With r2SCAN with HSE06 band edges, we obtain for a scandium self-interstitial (Sc_i) in WScN3 (R3c) (in equilibrium with the phases into which the crystal would decompose) (remark: further charges may be stable) a formation energy with the Fermi level at midgap of 1.06 eV.
Calculations on V6SnGe (Pm-3) with r2SCAN+SOC yield a MAE/V of 0.024 MJ/m³ and a MCA energy of 0.0086 meV per magnetic atom.
With r2SCAN+SOC, we obtain for hole-type charge carriers in Ir5TiMg2B2 (P4/mbm) (remark: The undoped crystal's own electrons and holes change the coefficient by 10 μV/K or more up to 10²¹ per cm³ at 300 K, up to 10²¹ at 600 K and up to 10²¹ at 900 K, and the second set's often at heavier doping and lower temperature too. Those values hang on the overlap, and on giving electrons and holes the same relaxation time. r2SCAN can close a real gap) a maximum power factor divided by relaxation time at 600 K of 3.0 ×10¹⁰ W/(m K² s) and a maximum power factor divided by relaxation time at 900 K of 6.6 ×10¹⁰ W/(m K² s).
Calculations on Al3MgLiH12 (P21/c) with DFT-r2SCAN yield a hole polaron coupling constant (Froehlich alpha) of 6.61.
With DFT-r2SCAN, we obtain for AlSeO4F (C2/c) an O a-axis RMS displacement at 298 K of 0.087 Å, a u_rms(O) along b at 298 K of 0.096 Å, a root-mean-square displacement of oxygen along the c axis at 298 K of 0.099 Å, a F a-axis RMS displacement at 298 K of 0.098 Å, a u_rms(F) along b at 298 K of 0.089 Å and a root-mean-square displacement of fluorine along the c axis at 298 K of 0.066 Å.
With DFT-r2SCAN, we obtain for Ga4AuIr3Sr2 (P-4m2) a Vzz at the Au nucleus of 25.1 ×10²¹ V/m² and an electric field gradient asymmetry η at the gold nucleus of 0.00.
Calculations on CsCoUS3 (Cmcm) with r2SCAN+rVV10 yield an electric field gradient asymmetry η at the cesium nucleus of 0.64 and an electric field gradient asymmetry η at the cobalt nucleus of 0.05.
With r2SCAN with HSE06 band edges, we obtain for Hf on Nb's site in RbNbO3 (P4mm) (in the growth that favours it most) (remark: further charges may be stable) a formation energy with the Fermi level at midgap of 0.55 eV.
Calculations on a film of trigonal TiTe2(0001) on monoclinic Bi2O3(11-1) with r2SCAN+rVV10 with HSE06 band edges (remark: this method failed a lab check: a barrier's change between two metals on one substrate) yield a barrier height ΦBn of 2.07 eV.
Calculations on Mo2Si4O7(PO4)4 (P-1) (at 300 K) with r2SCAN+U yield a grain-interior phonon thermal conductivity parallel to a at 100 nm grain size of 3.6 W m⁻¹ K⁻¹ and a grain-interior phonon thermal conductivity parallel to c at 100 nm grain size of 1.8 W m⁻¹ K⁻¹.
With DFT-r2SCAN, we obtain for AuLaO3 (Pbcm) a size of the Au NMR quadrupolar coupling CQ of 265 MHz and a highest pure quadrupole resonance frequency of gold of 132 MHz.
Calculations on Au2PtPdBa6 (R3) with DFT-r2SCAN yield a Vzz at the Pt nucleus of -0.59 ×10²¹ V/m² and an electric field gradient asymmetry η at the platinum nucleus of 0.00.
Calculations on gamma-CuI (on the r2SCAN+rVV10 structure) with G0W0@r2SCAN, plus r2SCAN's shift by spin-orbit coupling yield a calculated band gap of 2.82 eV. Measurements on it find a band gap of 3.12 eV (γ, cubic, direct, at low temperature).
With DFT-r2SCAN, we obtain for Al2Au4Ca (I4/mmm) a Vzz at the Au nucleus of 16.2 ×10²¹ V/m² and an electric field gradient asymmetry η at the gold nucleus of 0.32.
With r2SCAN with HSE06 band edges, we obtain for an iron dopant on an yttrium site (Fe_Y) in YAG (Al5Y3O12) (Ia-3d) a zero-phonon line for hole capture in charge state -1 of 3.54 eV, a relaxation energy for hole capture in charge state -1 of 0.94 eV, a mean phonon energy ħω for hole capture at q = -1 of 64 meV, a lower bound on the electron–phonon coupling strength (Huang–Rhys S) for hole capture at defect charge -1 of 14.7, a classical nonradiative hole-trapping barrier (defect charge -1 before capture) of 1.80 eV and a photoluminescence peak energy for radiative recombination of a valence-band hole with the defect in charge state -1 of 2.60 eV.
With r2SCAN+SOC, we obtain for GaCo5Y5 (Cmcm) a MAE/V of 0.38 MJ/m³ and a MCA energy of 0.10 meV per magnetic atom.
With r2SCAN with HSE06 band edges, we obtain for a tellurium self-interstitial (Te_i) in Be4Te3Se (P-4m2) a transition level ε(-2/0) measured from the VBM of 2.13 eV and a transition level ε(-2/0) measured down from the CBM of 0.49 eV.
Calculations on MgPd4Au (Cmmm) with DFT-r2SCAN yield a Vzz at the Au nucleus of -13.0 ×10²¹ V/m² and an electric field gradient asymmetry η at the gold nucleus of 0.20.
Calculations on an oxygen dopant on a selenium site (O_Se) in cadmoselite (CdSe) (in the growth that favours it most) with r2SCAN+rVV10 with HSE06 band edges yield a formation energy with the Fermi level at midgap of 0.79 eV.
With DFT-r2SCAN, we obtain for OsGaO4 (I41md) a size of the Os NMR quadrupolar coupling CQ of 207 MHz and a highest pure quadrupole resonance frequency of osmium of 114 MHz.
Calculations on free carriers (electrons) in magnetoplumbite-type Al12CaO19 with HSE06+SOC yield a S (900 K, doping 1e+18 cm⁻³) of -526 uV/K, a S (900 K, doping 1e+19 cm⁻³) of -329 uV/K and a S (900 K, doping 1e+20 cm⁻³) of -148 uV/K.
With DFT-r2SCAN, we obtain for ZnPtTi2 (I4/mmm) an antiferromagnetic ordering temperature of 190 K, a Weiss temperature of 207 K and a fastest spin-wave speed of 19 km s⁻¹.
Calculations on interstitial O in YSc3O6 (Ia-3) (in the growth that favours it most) with r2SCAN with HSE06 band edges yield a formation energy with the Fermi level at midgap of 0.65 eV.
Calculations on tetragonal InGaSb2(100) [zincblende (110)] on an orthorhombic PbBr2(100) substrate with r2SCAN+rVV10 with HSE06 band edges (remark: this method missed its lab check) yield a ΔEc (InGaSb2 relative to PbBr2) of -0.46 eV.
With r2SCAN+rVV10, we obtain for PaSr4N4 (C2/m) a shortest Pa–N distance of 2.31 Å and a shortest Sr–N distance of 2.51 Å.
Calculations on a missing calcium atom (v_Ca) in Al2CaBa2As4 (C2/m) with DD-RSH-CAM (remark: further charges may be stable) yield a transition level ε(0/+2) measured from the VBM of 0.26 eV, a transition level ε(0/+2) measured down from the CBM of 0.64 eV, a transition level ε(-2/0) measured from the VBM of 0.58 eV and a transition level ε(-2/0) measured down from the CBM of 0.33 eV.
With r2SCAN+U, we obtain for FeCo3MgO8 (C2/m) a single-crystal elastic constant C15 of -0.4 GPa and a single-crystal elastic constant C25 of -4.4 GPa.
Calculations on Cr14WV (Cmmm) with r2SCAN+SOC yield a m_orb(W) for M ∥ c of -0.027 μ_B and a W orbital magnetic moment (spin quantization axis along a) of -0.029 μ_B.
Calculations on NaInSe2 (R-3m) (on the r2SCAN structure) with G0W0 and the Wannier-Mott model, for the lowest exciton, which may be dark or indirect (remark: estimated for the indirect exciton, with the direct one at 2.36 eV, and with the binding by the Wannier–Mott model) yield a calculated optical (excitonic) gap of 2.18 eV.
Calculations on IrRuF6 (R-3) with DFT-r2SCAN yield a Vzz at the Ir nucleus of -1.60 ×10²¹ V/m² and an electric field gradient asymmetry η at the iridium nucleus of 0.00.
Calculations on Ir2VTi3 (P-3m1) with DFT-r2SCAN yield a size of the Ir NMR quadrupolar coupling CQ of 32.2 MHz and a highest pure quadrupole resonance frequency of iridium of 16.1 MHz.
Calculations on C14 Laves phase Cr2Ti with r2SCAN0 yield a formation enthalpy of 0.25 eV atom⁻¹.